Calculated properties

Formula; Space group; System; Theory; Remark; Result
ordered MoSe₀.₇₅S₁.₂₅; Cm; -1.2% biaxial strain in the (100) plane; GFN1-xTB (tight binding); doubtful: it relaxed to a cell whose proportions differ from the given one's by over 8%; electron band mass 0.94 m_e
Mg₂GeZnO₄; P4/mmm; -; DFT (PBEsol); -; electronic DOS in a window of about ±0.2 eV centered on the Fermi energy 0.072 states/eV per atom
K2PtSeS; Pmmm; -; GW (G0W0@PBE); -; calculated band gap Eg 2.38 eV
PbO; -; sheet; hybrid DFT (HSE06); -; CBM depth below vacuum 1.73 eV
elpasolite Cs₂AgInCl₆; -; -; DFT (PBEsol); doubtful; directionally averaged hole effective mass (harmonic mean) 0.618 m_e
LuGaO₃; P6₃/mmc; +1% biaxial strain in the (0001) plane; PBEsol+D3(BJ); -; mean atomic volume 11.9 Å³ per atom
In₂Al₂N₃Sb; P3m1; -; r2SCAN+D4; doubtful: it includes the strain energy of another functional's geometry; formation energy -0.65 eV/atom
KBa4P3O; I4/mcm; -; DFT (PBE); -; mean atomic volume 30.0 Å³ per atom
fct FePt; -; -; PET-OMat-S (machine-learned potential); -; total energy with respect to the CsCl structure type -175.8 meV/atom
MnPd₂; Pnma; +1% biaxial strain in the (001) plane; MACE-MPA-0 (machine-learned potential); -; "energy difference ΔE with respect to the unstrained lattice 2.185 meV/atom; mean in-plane stress σ∥ (positive = tensile) 2.241 GPa"
MgSn₂CdS₄; Cmmm; at 4 GPa; DFT (r2SCAN); -; calculated band gap Eg 0.00 eV
CoBrCl; -; 2D sheet; DFT (PBE); -; CBM depth below vacuum 5.81 eV
CuOsCa₂O₆; Fm3̄m; on the lattice of LiOsCa2O6; DFT (PBE); -; "mean nearest-neighbour distance 2.076 Å; mean distance between the copper site and the 6 closest atoms 1.961 Å"
W₂MoCrN₄; P3̄m1; +1.5% uniaxial strain along [11-20]; DFT (PBEsol); doubtful; "a-axis lattice constant 2.822 Å; c 10.99 Å; mass per unit volume 12.41 g cm⁻³; mean nearest-neighbour distance 2.115 Å; shortest Cr–neighbor distance in the first coordination shell 2.079 Å; distance from Cr to its farthest first-shell neighbor 2.089 Å"
TaS₂; -; 2D sheet, +0.75% biaxial strain in its plane; PBEsol+SOC; -; electronic DOS in a window of about ±0.2 eV centered on the Fermi energy 0.516 states/eV per atom
GeSn₂S₃Se₃; P3m1; -; rev-vdW-DF2; -; mean atomic volume 23.6 Å³ per atom
SrAg₂ZrSn₂; R3m; -; AM05; -; lowest zone-centre optic mode frequency (negative when imaginary) 59.63 cm^-1
YScAuGa; P4̄3m; -; PET-MAD-S 1.6 (machine-learned potential); -; mean atomic volume 21.1 Å³ per atom
CoRuAl₂; P4/mmm; -; DFT (PBEsol); -; "mass per unit volume 7.222 g cm⁻³; mean nearest-neighbour distance 2.505 Å; a-axis lattice constant 2.914 Å; c 5.792 Å; mean distance between the ruthenium site and the 14 closest atoms 2.701 Å"
Ga₆Sb₅As; P3m1; -; DFT (PBEsol); -; formation energy -0.13 eV/atom
KEuHfMoO₆; F4̄3m; -; DFT (PBEsol); -; total magnetic moment per atom 0.68 μB per atom
PdTe₂; P3̄m1; at 6 GPa; DFT (PBE); doubtful; average band velocity magnitude at EF 6.501 10⁵ m/s
NbWS₄; Cm; -4.5% uniaxial strain along [010]; rev-vdW-DF2; -; mean atomic volume 17.8 Å³ per atom
SnPbSe₂; R3̄m; -3.6% biaxial strain in the (10-10) plane, other dimensions held; DFT (PBEsol); -; "energy difference ΔE with respect to the unstrained lattice 31.74 meV/atom; mean in-plane stress σ∥ (positive = tensile) -5.577 GPa"